Simulation summary

We ran DFT-r2SCAN on Al at the Σ9 (221)[1$\bar{1}$0] symmetric tilt grain boundary in fcc Ir (substitutional at Ir site, 2.25 solute atoms/nm²) and found that its minimum Al-Ir distance is 2.61 angstrom, its Bader charge on the aluminum solute is 2.32 e and its grain boundary expansion relative to the clean boundary, measured along the boundary normal is -0.02 angstrom.